Simulation summary

| Crystal | Symmetry | Case | Functional | Remark | Result |
|---|---|---|---|---|---|
| MgCd4S5 | R3m | Li on Mg's site | hybrid DFT (HSE06) | further charges may be stable | ε(+1/−1) − E_v 0.45 eV; E_c − ε(+1/−1) 1.94 eV |
| monoclinic SiAs | C2/m | Te on As's site, site 4i at 0.04 0 0.32 | hybrid DFT (HSE06) | - | ε(+1/−1) − E_v 1.30 eV; E_c − ε(+1/−1) 0.22 eV |
| Cu2 Hg1 Sn1 Te4 | I-42m, No. 121 | copper on the mercury site | r²SCAN+rVV10 with HSE06 band edges | - | ε(0/−1) − E_v 0.03 eV; E_c − ε(0/−1) 0.36 eV |
| Mg3ZnTe4 | P-43m | Al on Mg's site | DD-RSH-CAM | - | ε(+1/−1) − E_v 2.97 eV; E_c − ε(+1/−1) 0.50 eV |